First-principles data

LuBiAl2O6 in Fm-3m, cubic, at p = 9 GPa by DFT (PBEsol) → length of lattice vector a 7.303 angstrom, theoretical density 9.104 g/cm³, average nearest-neighbour interatomic distance 1.977 angstrom, minimum distance from Al to its nearest neighbors 1.826 angstrom, distance from Al to its farthest first-shell neighbor 1.826 angstrom, relative change in volume ΔV/V_0 -3.818 %
h-BN, [11-20] axis strained uniaxially by -3% by rev-vdW-DF2 → length of lattice vector a 2.505 angstrom, cell parameter along the c axis 6.532 angstrom, theoretical density 2.368 g/cm³, average nearest-neighbour interatomic distance 1.425 angstrom, minimum distance from B to its nearest neighbors 1.425 angstrom, distance from B to its farthest first-shell neighbor 1.447 angstrom [experiment: unstrained BN (hexagonal, P63/mmc): density = 2.27 g/cm³ (theoretical density); unstrained BN (hexagonal, graphite-like, P63/mmc): a = 2.504, c = 6.674 Å]
HfZrTiN3 in P3m1, trigonal, biaxially strained by -0.75% in the (0001) plane by DFT (PBE) → length of lattice vector a 3.145 angstrom, cell parameter along the c axis 7.760 angstrom, theoretical density 8.986 g/cm³, average nearest-neighbour interatomic distance 2.205 angstrom, minimum distance from Zr to its nearest neighbors 2.265 angstrom, distance from Zr to its farthest first-shell neighbor 2.301 angstrom
MgZn4O5 in C2/m, monoclinic, [001] axis strained uniaxially by +2.25% by DFT (r2SCAN) → length of lattice vector a 9.990 angstrom, unit cell dimension b 2.995 angstrom, cell parameter along the c axis 7.535 angstrom, theoretical density 6.236 g/cm³, average nearest-neighbour interatomic distance 2.123 angstrom, minimum distance from O to its nearest neighbors 2.113 angstrom